Computed values

CaLaZn (I4mm), neutral Ca-on-Zn antisite, 27-atom cell by HSE06 -> mean density of states in a window of roughly ±0.4 eV centred on E_F 0.810 states/eV per atom
BaZn2Sb2, (100) film, about 13 Å thick (on the ordered crystal's own axes), with Hg for the outermost Zn by r2SCAN -> mean density of states in a window of roughly ±0.2 eV centred on E_F 0.374 states/eV per atom